Crystal  Space group  System  Method  Remark  Result
cubic Y2O3  Ia-3  Zr on Y's site next to Zr on Y's site, charge -1, spin 1/2, on the Y site with 6 O at a mean 2.28 Å and the Y site with 6 O at a mean 2.28 Å, about C1 symmetry, nucleus: Zr with 6 O at 2.16 to 2.26 Å, part of the defect and with the most spin  r2SCAN on HSE06 geometries  hardly checked against measurements for such a metal; much of the isotropic part may be the PAW potential's error; the isotropic part is numerically unsure by about 3 MHz; the orbital term is left out, and may be large; the isotropic part lacks core polarization; in a test radical the isotropic part was over 25% off the all-electron value  a_iso(⁹¹Zr) -68.8 MHz
hydroxylated α-cristobalite SiO2(101) with 4.9 single silanols per nm²  -  reaction O-H* + Co(acac)2 → O-Co(acac)* + Hacac (first ligand exchange), 1.63 nm² supercell  r2SCAN+rVV10  -  difference in zero-point energy between the transition state and the adsorbed state -0.06 eV
wurtzite GaN  P63mc  Zn on Ga's site next to interstitial F, charge -1, Cs symmetry  HSE06 at r2SCAN's lattice  -  length of the defect's F-Zn bond 1.967 Å
aqueous [Sn(NH3)(H2O)4]²⁺  -  roughly square pyramidal, singlet  ωB97M-V/SMD//B3LYP-D4 with no outer waters  -  intrinsic atomic orbital (IAO) charge of the Sn atom 1.20 e; intrinsic atomic orbital charge on the ammonia ligand 0.28 e; average net charge per water ligand from IAO population analysis 0.13 e; IAO charge on the most positive H 0.435 e